We ran rev-vdW-DF2 on CCO(ads) → C2(ads) + O(ads) on Mo(321) at an O precoverage of 18.9 nm⁻² (1.11 nm² cell) (remark: this method missed its lab check on clean surfaces' barriers; the surface itself rearranges; the layer rearranges into a lower form than its reference; an adsorbed state may be short-lived; the layer has a lower arrangement that the search missed; the barrier may be too high, as the path starts above the reactants' lowest state; counts from the reactant's rearranged layer; the top may be too high, as its layer is in a higher form than the reactant's; may include a further rebuilding of the surface) and found that its ETS − EIS, with the adsorbed reactant as initial state is 3.43 eV.

We ran optB88-vdW//rev-vdW-DF2 on the reaction Rh(hfac)(CO)2* → Rh(CO)2* + hfac* on Rh(111) precovered with 5.7 CO per nm² (1.57 nm² cell, hfac: hexafluoroacetylacetonate) (remark: the same calculation in rev-vdW-DF2 missed its lab check on clean surfaces' barriers; the barrier may be too high, as the path starts above the reactants' lowest state) and found that its ETS − EIS, with the adsorbed reactant as initial state is 0.98 eV, its apparent activation energy relative to the gas-phase reactant is -1.71 eV and its change in apparent activation energy relative to the clean surface, both measured from the gas phase is 0.80 eV.

We ran optB88-vdW//rev-vdW-DF2 on the surface reaction Ru(acac)2(CO)2* -> Ru(acac)(CO)2* + acac* on the (10-15) surface of Ru precovered with 5.9 Al per nm² (1.69 nm² cell, acac: acetylacetonate) (remark: the same calculation in rev-vdW-DF2 missed its lab check on clean surfaces' barriers; the barrier may be too high, as the path starts above the reactants' lowest state; an earlier saddle may be higher) and found that its ETS − EIS, with the adsorbed reactant as initial state is 0.54 eV and its apparent activation energy relative to the gas-phase reactant is -4.05 eV.

When IrCl(CO)3* dissociation into IrCl(CO)2* and CO* on Zn-precovered Ir(111) (15.5 Zn/nm²) (1.03 nm² cell) is calculated with RPBE//rev-vdW-DF2 (remark: it may split as it lands; the barrier may be too high, as the path starts above the reactants' lowest state; the path may rise further; only an estimate, as no saddle converged; further bonds break past the saddle), the ETS − EIS, with the adsorbed reactant as initial state is 0.78 eV.